First-principles data

* BaCa3Mg4Bi8 (space group I4mm, #107): DFT-LDA (remark: doubtful: it includes the strain energy of another functional's geometry) energy of mixing from BaMgBi2 and CaMgBi2 in the P4/nmm structure 10.05 meV/atom
* Ba3CaMg4Bi8 (space group I4mm): r2SCAN meta-GGA energy of mixing from BaMgBi2 and CaMgBi2 in the P4/nmm structure 6.140 meV/atom
* BaCaMg2Bi4 (space group Imma, #74): HSE06 hybrid DFT (remark: doubtful: it includes the strain energy of another functional's geometry) energy of mixing from BaMgBi2 and CaMgBi2 in the P4/nmm structure -3.163 meV/atom